According to PBEsol, the band of the O-H stretch of hydrogen-bonded OH bonded to two Hf (3 modes per cell) at the reacting site before the step O-H* + MoO2Cl2 → O-MoO2Cl* + HCl on hydroxylated m-HfO₂(001) surface at a bridging OH coverage of 7.6 nm⁻² (1.1 nm² surface cell) (remark: not checked against measurements; rough, from few k-points) has an IR band intensity per simulation cell (sum over both field directions parallel to the surface) of 4000 km/mol.